Computed values

Within r²SCAN, Pb4Mn (Fmmm) (biaxially strained by +1% in the (001) plane) (remark: not the ground state; doubtful: the average over energy may be far from the value at the Fermi level itself, and can even change the other way) is found to have a density of states within about 0.4 eV of the Fermi level of 0.588 states/eV per atom.
Within r²SCAN, Pt2AgCo3Sb6 (R-3) is found to have a density of states within about 0.4 eV of the Fermi level of 0.552 states/eV per atom.